DFT results

## MoSc6O12 [#148]
DFT-r2SCAN results
cell volume per atom: 11 Å3/atom

## CaCoTiAs3O12 [#161]
Boltzmann equation in r2SCAN+U results
relative contribution of phonon coherences to the lattice thermal conductivity at 300 K (BTE, r2SCAN+U): 55.01 %
mean relative phonon linewidth at 300 K (BTE, r2SCAN+U): 6.16 %